crystal & space group & system & method & remark & substitution energy [eV] \\
\hline
trigonal MgYAg & P31m & Ga(Ag) center (9-fold site), sublattice concentration 1/9 & r2SCAN & - & -0.93 \\
Mo7W & Im-3m & Au substituting for W, 1 in 4 & PBEsol & - & 1.30 \\
rhombohedral ordered PbS₀.₅Te₀.₅ & R3̄m & Se(S) center, sublattice concentration 1/7 & PBEsol & - & 0.03 \\
Pt3NiAl6 & P3m1 & Au substituting for Pt (site 2 of 3), 1 in 9 & PBEsol & - & 1.34 \\
orthorhombic ordered NbAs₀.₅P₀.₅ & Imm2 & Te(P) center, sublattice concentration 1/9 & r²SCAN+SOC & doubtful: it includes the strain energy of another functional's geometry & 2.14 \\
trigonal Se & P3121 & Sb substituting for Se, 1 in 27 & r²SCAN+D3(BJ) & - & 0.23 \\
orthorhombic TiPdSi₂ & Pmn2₁ & Ge(Si) center (next to 4 Pd, 4 Si and 3 Ti), sublattice concentration 1/16 & PBEsol & - & 0.43 \\
trigonal WMo₃Se₂Te₆ & P3m1 & S(Se) center (next to 3 W), sublattice concentration 1/6 & rev-vdW-DF2 & - & -0.45 \\
V2Si3C5 & P3m1 & Sb substituting for Si (site 2 of 3), 1 in 12 & PET-OMat-S (machine-learned potential) & - & 3.18 \\
trigonal HfZrTiN₃ & P3m1 & vanadium dopant on a titanium site, +3% (0001) epitaxial strain, dopant fraction 1/4 & SevenNet-l3i5 (machine-learned potential) & - & 1.74 \\
trigonal GeSi₃C₃Sn & P3m1 & Pb(Ge) center, sublattice concentration 1/4 & PET-OMat-S (machine-learned potential) & - & 1.24 \\
tetragonal hafnium(IV) carbide (HfC) & I4/mmm & S(C) center, +1% (001) epitaxial strain, dopant fraction 1/16 & PBE & doubtful: it includes the strain energy of another functional's geometry & -0.64 \\
2H-stannic sulfide & P3̄m1 & Sb(Sn) center, sublattice concentration 1/9 & r²SCAN+rVV10 & doubtful: it includes the strain energy of another functional's geometry & 1.31 \\
rhombohedral elemental antimony & - & Pb(Sb) center, sublattice concentration 1/32 & LAK & doubtful: it includes the strain energy of another functional's geometry & 0.14 \\
trigonal Zr₂SSeTe₂ & P3m1 & Br(Te) center (site 1 of 2), sublattice concentration 1/8 & PET-OMat-S (machine-learned potential) & doubtful: it includes the strain energy of another functional's geometry & -1.21 \\
Fe7Ru & P-6m2 & Mo substituting for Fe (site 3 of 3), 1 in 21 & r2SCAN & doubtful: the cells may be in different spin or electronic states, so their differences needn't come from the stated change & -0.68 \\